DFT results

Q: What does r2SCAN+rVV10 give for OsCl$_6$ in P$\bar{3}$1m?
A: The Os-site μ$_{spin}$ magnitude (incl. SOC) is 1.03 μ_B and the net spin moment with SOC is 1.87 μB per formula unit.

Task: estimate the r²SCAN result for LaCoSn$_2$ in Pnma.
Answer: Co-site μ$_{spin}$ magnitude (incl. SOC) 1.45 μ_B

Q: What does r²SCAN give for LaGdZn$_2$Sb$_2$O$_2$ in P4mm?
A: The Gd-site μ$_{spin}$ magnitude (incl. SOC) is 6.84 μ_B.

Q: What does r²SCAN give for RbPuNbO$_6$ in C2?
A: The Pu-site μ$_{spin}$ magnitude (incl. SOC) is 1.59 μ_B and the net spin moment with SOC is 1.87 μB per formula unit.